DFT results

We ran MACE-MPA-0 (machine-learned potential) on Ru<sub>3</sub>RhAl<sub>4</sub> (P4/mmm) (P4/mmm chemical order, 50% hetero-pairs) and found that its energy relative to the Im-3m order is 4.170 meV/atom.

When CsRb3Au4 (P4/mmm) (P4/mmm order with 33% unlike pairs) is calculated with DFT-LDA, the energy relative to the Im-3m order is -4.425 meV/atom.

We ran EAM (force field) on Co4Al3Fe (P4/mmm) (P4/mmm order with 50% unlike pairs) and found that its energy relative to the Im-3m order is -6.692 meV/atom.

When Fe<sub>4</sub>Co<sub>3</sub>Ni (P4/mmm) (P4/mmm chemical order, 33% hetero-pairs) is calculated with PET-OMat-S (machine-learned potential), the energy relative to the Im-3m order is -3.674 meV/atom.

When Fe<sub>4</sub>Co<sub>3</sub>Pd (P4/mmm) (P4/mmm chemical order, 33% hetero-pairs) is calculated with EAM (force field), the energy relative to the Im-3m order is -10.73 meV/atom.

We ran r²SCAN+rVV10 on Mg<sub>3</sub>ScAg<sub>4</sub> (P4/mmm) (P4/mmm chemical order, 33% hetero-pairs) (remark: doubtful: it includes the strain energy of another functional's geometry) and found that its energy relative to the Im-3m order is -46.28 meV/atom.